beta-silicon nitride, zinc substituting for silicon, charge q = 0, electron spin 1, symmetry ≈ Cs | DD-PBE0 on HSE06 geometries | net unpaired spin on all nitrogen atoms combined: 1.97 electrons | net unpaired spin on all silicon atoms combined: 0.00 electrons | net unpaired spin on all zinc atoms combined: 0.02 electrons
disilicon dinitride oxide (No. 36), nitrogen-on-oxygen antisite, spin-1/2 center with charge 0, near-Cs symmetry | r²SCAN on HSE06 geometries | net unpaired spin on all nitrogen atoms combined: 0.98 electrons | net unpaired spin on all oxygen atoms combined: 0.01 electrons | net unpaired spin on all silicon atoms combined: 0.00 electrons